Calculated properties

cluster of 3 bismuth atoms on the otherwise adsorbate-free (110) face of rutile TiO$_{2}$, lowest-energy 3D or upright configuration
functional: r2SCAN+rVV10
remark: depends on the slab's thickness
minimum Bi–Bi distance within the cluster: 2.79 Å
distance to the nearest surface O atom: 2.17 Å
net Bader charge of the cluster: 1.00 e
net spin magnetisation of the cluster by Hirshfeld partitioning: 0.0 μ_B
cluster adhesion energy referenced to the unrelaxed gas-phase cluster in its supported shape (positive means bound): 1.68 eV

a bilayer of PtSSe (Se-Pt-S from the bottom) on HfS2 sliding from AbC AcB to AbC BaC stacking, sites lettered from the bottom, anions in capitals, strained to a common lattice
functional: LDA
remark: not checked against measurements; the LDA lacks long-range dispersion
interlayer binding energy in AbC AcB stacking: 12.30 meV/Å²

(10-10) surface of wurtzite ZnO, originally clean, then F-substituted (O replaced by 2 F, 0.7 per nm²), recoil ejection of Zn from the surface, kick along the outward normal to the Zn atom, which has 2 Zn-O and 2 Zn-F bonds to the surface and lies 1.36 Å below the highest atom, 1.34 nm² cell at 0 K, one trajectory after a recoil of 9.324 eV, the departing fragment being the kicked atoms with any ligands that hung on them, less any that have broken away
functional: r2SCAN molecular dynamics
rise of the departing fragment at 10.09 fs: 0.51 Å
rise of the departing fragment at 22.37 fs: 1.04 Å
rise of the departing fragment at 37.25 fs: 1.55 Å
rise of the departing fragment at 54.99 fs: 2.06 Å
rise of the departing fragment at 72.99 fs: 2.50 Å
rise of the departing fragment at 96.99 fs: 3.05 Å

the intermediate in the aqueous cleavage of the Si-O bond of Si(CH3)F2-OSiH3 (a cluster model of a low-k organosilicate) by water, 3 further explicit waters, in pure water, associative path; at this point: adduct
functional: B3LYP-D4/C-PCM
length of the Si–O bond to the leaving group: 1.650 Å

amorphous InGaZnO_x (In/Ga/Zn molar ratio 2/3/1), Ga atom (bonded to 4 O; 3.94 Å from the defect) at an O vacancy with one H 2.5 Å away (charge -1; as H on metal; the missing O was bonded to 2 Ga and 1 Zn; the metals nearest to the vacant site are Ga at 1.4 Å, Zn at 1.6 Å, Ga at 2.9 Å, Ga at 3.4 Å and Zn at 3.4 Å)
functional: HSE06 on r2SCAN geometries
remark: such values missed their lab check; a learned potential made the glass; metals trap two of the electrons, and in HSE06 such forms are almost never as stable as charge +1; the sign means little, as η is near 1
quadrupole interaction constant C_Q of the ⁷¹Ga nucleus: -7.9 MHz

amorphous InGaZnO_x (In/Ga/Zn molar ratio 3/1/1), Zn atom (bonded to 6 O; 3.56 Å from the defect) at an O vacancy (charge +2; the missing O was bonded to 2 In and 2 Zn; nearest metals Zn at 2.2 Å, In at 2.5 Å, Zn at 2.6 Å, In at 2.7 Å and Zn at 3.6 Å)
functional: r²SCAN
remark: such values missed their lab check; a learned potential made the glass
QCC C_Q for Zn-67: 14.9 MHz
quadrupolar asymmetry: 0.80

tetragonal molybdenum disilicide (MoSi$_{2}$) (I4/mmm, No. 139), P at a vacancy trap on the Mo sublattice
functional: r²SCAN
remark: not checked against measurements
log10 of the vacancy concentration per host atom required to trap 50% of the P at 100 °C: -52.8
log10 of the vacancy concentration per host atom required to trap 50% of the P at 400 °C: -29.6
log10 of the vacancy concentration per host atom required to trap 50% of the P at 800 °C: -18.9

dimerized Si(100) (2×1) fully covered by NH$_{2}$/H pairs, one per dimer, with the NH$_{2}$ groups in line along one side of the row, F atom (in C5H2F6O2; bonded to C; one of 6 alike) of reacted hexafluoroacetylacetone (enol) (inserted into a surface Si-Si bond), coverage = 0.85/nm2
functional: HSE06 ΔSCF on r2SCAN+rVV10 geometries
remark: its lab check passed, but had no case like this; other products may be lower
F 1s binding energy (referenced to the vacuum level of the adsorbate-free surface, calibrated to one measured line): 692.21 eV